r2SCAN+SOC gives AuK$_{4}$Cl$_{3}$ (Pm-3m) an E$_{form}$ of -1.70 eV atom⁻¹.
HSE06 predicts that Nb$_{4}$CN (Cmmm) has an E$_{form}$ of -0.76 eV atom⁻¹.
MACE-MPA-0 (machine-learned potential) gives AlMn$_{2}$B$_{2}$ MAB phase an E$_{form}$ of -0.51 eV atom⁻¹.
WC gives Ag$_{2}$SrTe$_{2}$ (I4/mmm) (remark: doubtful: it includes the strain energy of another functional's geometry) an E$_{form}$ of -0.65 eV atom⁻¹.